First-principles data

| crystal | space group | system | method | remark | activation energy of diffusion at a fixed vacancy concentration [eV] |
|---|---|---|---|---|---|
| hexagonal Nb1 Si2 | No. 180 | Y diffusion via vacancies, substitutional on the Nb site, paired with V_Nb | RPBE on r2SCAN geometries | the same calculation in r2SCAN missed its lab check; an upper bound | 4.28 |
| tetragonal N2 Ta1 Ti1 | No. 141 | Bi diffusion via vacancies, ordered alloy, substitutional on the N site, paired with a N vacancy | r2SCAN meta-GGA | this method missed its lab check | 2.28 |
| cubic Co1 Si2 | No. 225 | Hf diffusion via vacancies, initial configuration Hf on Co site plus V(Co), ground-state pair has Hf shifted to the Si site | optB86b-vdW on r2SCAN geometries | the same calculation in r2SCAN missed its lab check; a structure wasn't relaxed in its final electronic state; an upper bound | 1.58 |
| RuTi | Pm-3m | Fe migration by the vacancy mechanism, on Ru's site, paired with a vacancy of Ru | optB86b-vdW on r2SCAN geometries | the same calculation in r2SCAN missed its lab check; an upper bound | 4.02 |
| TiSi | Pnma | W migration by the vacancy mechanism, on Ti's site, paired with a vacancy of Ti, axes b < c < a | RPBE on r2SCAN geometries | the same calculation in r2SCAN missed its lab check | 3.53 |
| cubic Al1 Ni1 | No. 221 | Sc diffusion via vacancies, substitutional on the Al site, paired with V_Al | r2SCAN meta-GGA | this method missed its lab check; an upper bound | 1.88 |
| cubic Al2 Au1 | No. 225 | Ga diffusion via vacancies, substitutional on the Al site, paired with V_Al | RPBE on r2SCAN geometries | the same calculation in r2SCAN missed its lab check | 0.78 |
| trigonal Al3 Ni2 | No. 164 | Hf diffusion via vacancies, initial configuration Hf on Ni site plus V(Ni), ground-state pair has Hf shifted to the Al site | PBEsol on r2SCAN geometries | the same calculation in r2SCAN missed its lab check; may not be converged with the cell's size; an upper bound | 0.59 |
| Ti5Si3 | P63/mcm | Fe migration by the vacancy mechanism, on Ti's site, paired with a vacancy of Ti | r2SCAN meta-GGA | this method missed its lab check; a lower path may be missing | 2.68 |
| orthorhombic Si2 Zr1 | No. 63 | Ir diffusion via vacancies, on Si's site, paired with a Si vacancy, axes c < a < b | optB86b-vdW on r2SCAN geometries | the same calculation in r2SCAN missed its lab check | 1.73 |
| tetragonal Al3 Ru2 | No. 139 | Bi diffusion via vacancies, substitutional on the Al site, paired with V_Al | RPBE on r2SCAN geometries | the same calculation in r2SCAN missed its lab check; an upper bound | 0.86 |
| cubic Ni3 Si1 | No. 221 | Ca diffusion via vacancies, substitutional on the Ni site, paired with V_Ni | r2SCAN meta-GGA | this method missed its lab check | 0.68 |
| hexagonal Al1 C1 V2 | No. 194 | Pt diffusion via vacancies, substitutional on the Al site, paired with V_Al | optB86b-vdW on r2SCAN geometries | the same calculation in r2SCAN missed its lab check | 0.93 |
| cubic Hf1 N1 | No. 225 | Y diffusion via vacancies, substitutional on the Hf site, paired with V_Hf | r2SCAN meta-GGA | this method missed its lab check | 4.64 |
| hexagonal N1 V1 | No. 187 | Cr diffusion via vacancies, on the V sublattice, in a pair with one V vacancy | r2SCAN meta-GGA | this method missed its lab check | 2.46 |
| tetragonal C1 N1 Ti2 | No. 141 | Nb diffusion via vacancies, ordered alloy, substitutional on the Ti site, paired with a Ti vacancy | optB86b-vdW on r2SCAN geometries | the same calculation in r2SCAN missed its lab check | 4.48 |
| orthorhombic Si2 Ti1 | No. 70 | K diffusion via vacancies, replacing silicon, with a silicon-site vacancy as its partner, axes labelled in order of increasing length a, b, c | optB86b-vdW on r2SCAN geometries | the same calculation in r2SCAN missed its lab check | 0.25 |
| tetragonal Mo1 Si2 | No. 139 | Re diffusion via vacancies, substitutional on the Mo site, paired with V_Mo | RPBE on r2SCAN geometries | the same calculation in r2SCAN missed its lab check; may not be converged with the cell's size; a structure wasn't relaxed in its final electronic state; an upper bound | 5.84 |
| cubic Al2 Pt1 | No. 225 | Si diffusion via vacancies, substitutional on the Al site, paired with V_Al | RPBE on r2SCAN geometries | the same calculation in r2SCAN missed its lab check | 1.22 |
| trigonal C1 W2 | No. 162 | Zr diffusion via vacancies, substitutional on the W site, paired with V_W | optB86b-vdW on r2SCAN geometries | the same calculation in r2SCAN missed its lab check | 2.98 |
| cubic Al1 Os1 | No. 221 | Si diffusion via vacancies, initial configuration Si on Os site plus V(Os), ground-state pair has Si shifted to the Al site | optB86b-vdW on r2SCAN geometries | the same calculation in r2SCAN missed its lab check; an upper bound | 1.57 |
| hexagonal Mo1 P1 | No. 187 | Ni diffusion via vacancies, substitutional on the P site, paired with V_P | PBEsol on r2SCAN geometries | the same calculation in r2SCAN missed its lab check; an upper bound | 1.85 |
| hexagonal Al1 N1 Ti2 | No. 194 | Rh diffusion via vacancies, substitutional on the Al site, paired with V_Al | optB86b-vdW on r2SCAN geometries | the same calculation in r2SCAN missed its lab check | 0.84 |
| cubic Ru1 Si1 | No. 221 | Ag diffusion via vacancies, substitutional on the Ru site, paired with V_Ru | RPBE on r2SCAN geometries | the same calculation in r2SCAN missed its lab check; may not be converged with the cell's size; an upper bound | 3.06 |